With r²SCAN+U and HSE06, we obtain for Fe1 Mn2 O6 W1 (space group P1, #1) a largest longitudinal e of 1.46 C/m², a largest longitudinal d of 9.9 pC/N, a largest shear d of 19.6 pC/N, a size of hydrostatic d of 7.5 pC/N, a largest longitudinal g of 46.3 mV m/N and a largest thickness coupling k2 of 3.9 %.

With r²SCAN+U and HSE06, we obtain for MnNbMoO6 (space group P42nm) a largest longitudinal e of 3.21 C/m², a largest longitudinal d of 24.9 pC/N, a largest shear d of 64.6 pC/N, a size of hydrostatic d of 0.2 pC/N, a largest longitudinal g of 24.3 mV m/N and a largest thickness coupling k2 of 3.9 %.

With DFT (r2SCAN), we obtain for Nb1 O12 P3 Ti1 (space group R3c, #161) a largest longitudinal e of 0.11 C/m², a largest longitudinal d of 2.3 pC/N, a largest shear d of 2.2 pC/N, a size of hydrostatic d of 1.6 pC/N, a largest longitudinal g of 21.0 mV m/N and a largest thickness coupling k2 of 0.2 %.

Calculations on As4 Fe1 (space group C222₁, #20) with DFT (r2SCAN) yield a largest longitudinal e of 0.03 C/m², a largest longitudinal d of 0.7 pC/N, a largest shear d of 3.7 pC/N, a size of hydrostatic d of 0.0 pC/N, a largest longitudinal g of 2.4 mV m/N and a largest thickness coupling k2 of 0.0 %.